First-principles data

| formula | symmetry | system | theory | remark | result |
|---|---|---|---|---|---|
| amorphous SiO2 surface carrying 4.1 × 10¹⁴ OH/cm² | - | band of the N-C stretch of CH3 bonded to N (mixed with the N-C stretch of CH2 bonded to C and N; one mode per cell) at the reacting site before the step O-H* + (O)2Hf(NEtMe)2* → (O)3Hf(NEtMe)* + HNEtMe (earlier: Hf(NEtMe)4 binds at O-H and loses NEtMe as HNEtMe, then the grafted group loses NEtMe as HNEtMe to another O-H), computational cell 1.5 nm² in area | PBEsol | such values missed their lab check in r2SCAN+rVV10; one small patch, and a learned potential made the glass | harmonic vibrational wavenumber ν̃ 1158 cm-1 |
| wurtzite AlN | P63mc | Mg on Al's site, net spin 1 μB at charge 0 and 0 μB at charge -1 | HSE06 | from an extrapolated curve; such values missed their lab check | reorganisation energy λ for q = 0, starting at the q = -1 equilibrium geometry 0.60 eV; Huang–Rhys factor in charge state 0, starting from the geometry of charge state -1 9.4 |
| β-Si3N4(0001) surface terminated with 6.0 NH2 and 6.0 NH per nm² | - | band of the antisymmetric N-H stretch of weakly hydrogen-bonded NH2 bonded to Hf and Si (2 modes per cell) at the reacting site after the step N-HfCl3* + N2H4 → N-HfCl2(NHNH2)* + HCl (earlier: HfCl4 binds at N-H and loses Cl as HCl), computational cell 1.5 nm² in area | r²SCAN+rVV10 | such values missed their lab check in r2SCAN+rVV10; the product may have lower forms | intensity-weighted mean harmonic frequency 3547 cm-1; harmonic frequency of the deuterated isotopologue (D replacing H) 2609 cm-1 |
| clean m-ZrO2(-111) | - | F atom (bonded to W; F-W 1.83 Å; one of 2 alike) of intact adsorbed WF6, areal coverage of 0.75 per square nanometer | PBEsol ΔSCF on r²SCAN+rVV10 geometries | not checked against measurements; at best metastable, as a reacted form is lower; less sure, as electrons probably drifted into a level that the hole pulls down | F 1s binding energy minus that of F bonded to W in gaseous WF6 -2.29 eV |
| otherwise bare β2(2×4)-reconstructed InAs(001) surface | - | reaction PH3(g) + Cl* → PH2* + HCl(g) (exchange with a surface group; the molecule's H atom bonds to the surface group's Cl atom, and the rest of the molecule stays on the surface) at a surface In atom at the trench's edge, next to an H-covered As atom, in-plane cell area 2.96 nm² | HSE06-D3(BJ)//r²SCAN+rVV10 | not checked against measurements; the saddle may be that of another motion | forward reaction barrier from the adsorbed state 1.33 eV; ETS − E(separated reactants) 0.36 eV; reverse barrier from the adsorbed products -0.01 eV; maximum uphill energy along the full pathway through desorption, from any state to any later one 1.98 eV |
| intermediate of the gas-phase silylation Rh(acac)(cod) + SiHCl3 → Rh(SiCl3)(cod) + Hacac | - | singlet, whose only reacting bonds are the old Rh-O and the new Rh-Si; Hacac: acetylacetone (enol), acac: acetylacetonate, cod: 1,5-cyclooctadiene | PBE0-D3(BJ)//ωB97X-D3(BJ) | not checked against measurements | H_rel (298 K, separated reactants as zero) -9.4 kJ/mol |
| AlMe2(OiPr) adsorbed on chlorinated monoclinic HfO2(-111), with 2.3 terminal Cl and 6.9 bridging Cl per nm² | - | coverage 0.76 × 10¹⁴ cm⁻², molecular state | rev-vdW-DF2//r²SCAN+rVV10 | not checked against measurements; counts from the monomer, though the vapour can be largely dimers | Ead (negative values indicate attraction to the surface) -0.70 eV |
| a-InGaZnO4, initially bare, with O swapped for 2 F at 7.7 nm⁻² | - | recoil ejection of ZnF from the surface, kick along the outward normal to the group ZnF as a whole with ligands that it shared with its neighbours, which has 1 Zn-O, 3 Zn-F and 1 F-Ga bonds to the surface and whose Zn lies 1.01 Å below the highest atom, 1.16 nm² cell at 0 K | r2SCAN | a learned potential made the glass | Zn–O distance (bond to the surface, before recoil) 1.98 angstrom; mean zinc-fluorine bond length to the surface before the kick 2.07 angstrom; F–Ga distance (bond to the surface, before recoil) 1.88 angstrom; Zn-F bond distance internal to the group, pre-kick 1.98 angstrom; net Bader charge on the group before the kick 0.74 e; q_Bader of the kicked Zn (before the kick) 1.49 e |
| Ru | Fm-3m | under uniaxial strain perpendicular to (111), in-plane lattice parameters fixed | r2SCAN | not checked against measurements; run without spin, though a magnetic state lies lower at the highest stress; approximate; only a few wavevectors were tested | critical true stress σc (phonon instability occurs first) 18.5 GPa; nominal tensile strain at the onset of instability 3.1 % |
| amorphous Ga-Zn-O with Ga:Zn = 2:1 | - | Ga atom (bonded to 4 O; 3.30 Å from the defect) at an O vacancy (charge +2; the missing O was bonded to 2 Ga and 1 Zn; nearest metals Zn at 1.7 Å, Ga at 2.2 Å, Ga at 2.6 Å, Ga at 3.1 Å and Zn at 3.1 Å) | HSE06 on r²SCAN geometries | such values missed their lab check; a learned potential made the glass; includes a lasting rearrangement of the glass | ⁷¹Ga QCC (C_Q) 19.7 MHz |
| CF4 adsorbate on Si(111) with a complete Si–Cl termination layer | - | coverage 0.87 × 10¹⁴ cm⁻², molecular state | r²SCAN+rVV10 | - | surface preparation energy (distortion to the adsorption geometry) 0.00 eV; adsorbate distortion energy 0.00 eV; ΔE_int of the deformed adsorbate and slab -0.16 eV; nonlocal dispersion contribution to the adsorption energy -0.11 eV; adsorption-induced change in zero-point energy 0.01 eV; highest adsorbate harmonic frequency 1240 cm-1 |
| SiC (polytype 4H, P63mc) with 7.6×10²⁰ cm⁻³ of Cd impurities at 1.56% occupancy of the C sublattice | - | r2SCAN cell dimensions of the dopant-free crystal, periodic neutral dopants, h site 4-fold coordinated by Si, local point group 3m, spin-orbit effects excluded | HSE06 on r²SCAN geometries | not checked against measurements | computed first moment of the majority-spin Cd p-derived in-gap band, measured from the VBM 1.73 eV; computed bottom of the majority-spin Cd p level in the gap above the valence band edge 1.50 eV; computed E_top(Cd p, majority spin, in gap) − E_VBM 1.99 eV; fractional occupation of the in-gap Cd p level in the majority spin channel 100 %; Cd site projection of the spin-majority Cd p-derived gap state 29 % |